Computed values

Task: estimate the r2SCAN result for cubic Ag₇Sn (Fm3̄m, #225) (+1% biaxial strain parallel to (111)).
Answer: near-Fermi-level density of states (DOS, window half-width ≈ 0.2 eV) 0.245 states/eV per atom, E_strained − E_unstrained 1.865 meV per atom and mean in-plane stress (negative in compression) 1.629 GPa

Task: estimate the HSE06 result for orthorhombic magnesium orthovanadate (Cmce, #64) (+1% biaxial strain parallel to (001)).
Answer: calculated bandgap energy 5.07 eV
Experiment gives unstrained Mg3V2O8 (Cmce) an optical gap of 3.85 eV (fundamental absorption boundary, optical absorption).

Task: estimate the r2SCAN+rVV10 result for triclinic PbMgCd₂TeSSe₂ (P1, #1).
Answer: average electron effective mass 0.31 m0

Task: estimate the WC result for Rb2Na2SeTe (P4mm).
Answer: cell volume per atom 33.5 Å^3/atom

Task: estimate the LDA result for ZrSn2Se6 (C2/m).
Answer: near-Fermi-level density of states (DOS, window half-width ≈ 0.2 eV) 0.152 states/eV per atom

Task: estimate the rVV10 result for rhombohedral MnMo₃S₈ (R3̄m, #166).
Answer: total magnetic moment per atom 0.16 Bohr magnetons per atom

Q: What does LDA give for AuI (C2/m) (remark: without LO-TO splitting)?
A: The highest Γ-point phonon frequency is 181 cm⁻¹.

Q: What does PBEsol give for monoclinic Cs₂RbKF₄ (P2/m, #10)?
A: The Debye temperature (elastic) is 205.8 K.

Task: estimate the SG4 result for monoclinic Y₂Si₃N₆ (C2/m, #12).
Answer: average electron effective mass 0.80 m0

Q: What does PBEsol give for SrCaNI (R3m)?
A: The polycrystalline shear modulus in the Voigt-Reuss-Hill approximation is 30.73 GPa, the isotropic Young's modulus in the Voigt–Reuss–Hill (VRH) scheme is 76.71 GPa, the elastic stiffness constant C11 is 99.93 GPa, the elastic stiffness constant C12 is 34.24 GPa and the elastic stiffness constant C13 is 24.62 GPa.

Task: estimate the r2SCAN+D3(BJ) result for tetragonal SrGaN (P4/nmm, #129) (-1% uniaxial strain parallel to [100]).
Answer: near-Fermi-level density of states (DOS, window half-width ≈ 0.2 eV) 0.166 states/eV per atom, E_strained − E_unstrained 0.518 meV per atom and uniaxial stress (tension positive) -0.900 GPa

Q: What does r2SCAN give for tetragonal Cs₂SnI₃Br (I4mm, #107)?
A: The cell volume per atom is 51.8 Å^3/atom.

Task: estimate the TPSSh result for monoclinic AgAu₂TeSe₃Br (Cm, #8).
Answer: calculated smallest direct gap 1.525 eV

Task: estimate the TM result for tetragonal PdAuAgIn (I4̄m2, #119).
Answer: formation energy -0.30 eV per atom

Q: What does GFN1-xTB (tight binding) give for tetragonal Nb₇Pt (P4/mmm, #123)?
A: The elastic stiffness constant C44 is 53.59 GPa, the Poisson's ratio (Voigt–Reuss–Hill average) is 0.330, the longitudinal wave speed c_L in a polycrystal is 4.146 km s⁻¹, the transverse sound velocity v_t of the polycrystalline aggregate is 2.089 km s⁻¹ and the Debye temperature (elastic) is 264.6 K.

Q: What does MACE-MPA-0 (machine-learned potential) give for In4AsSb3 (R3m)?
A: The lowest optical phonon frequency at Γ (imaginary shown as negative) is 28.82 cm⁻¹.